Simulation summary

formula, space group, system, method, result
Al3RhCo4Ir4, P2/m, -, DFT (r2SCAN), electronic density of states near the Fermi level (within about 0.4 eV) 0.615 states/eV per atom; spin polarisation in the vicinity of the Fermi level -31.86 %; maximum spin magnetic moment on a single atom 2.215 Bohr magnetons
barium zincate (BaZnO2), "P3121, no. 152", "(10-10) biaxial strain, ε = -2.4%", hybrid DFT (HSE06), theoretical direct band gap 4.053 eV; total energy per atom referenced to zero strain 8.518 meV atom⁻¹; avg. in-plane stress (+ = tension) -3.271 GPa